| formula | symmetry | functional | remark | net magnetic moment μ [μB per atom] |
|---|---|---|---|---|
| tetragonal Co8Pt | I4/mmm | DFT-r2SCAN | - | 1.67 |
| C10H24Cu2N4O8 | P-1 | LDA+U | not the ground state | 0.04 |